Computed values

We ran DFT-PBEsol on CdHg3BeSTe4 (space group Pm, #6) and found that its ΔE_mix vs. R3m Cd4BeSTe4 and R3m Hg4BeSTe4 is 5.052 meV atom⁻¹.
When Cd3Hg5Be2S2Te8 (space group Pm) is calculated with DFT-r2SCAN, the ΔE_mix vs. R3m Cd4BeSTe4 and R3m Hg4BeSTe4 is -2.058 meV atom⁻¹.
When Cd3HgBeSTe4 (space group Pm, #6) is calculated with r²SCAN0 (remark: doubtful: it includes the strain energy of another functional's geometry), the ΔE_mix vs. R3m Cd4BeSTe4 and R3m Hg4BeSTe4 is -4.372 meV atom⁻¹.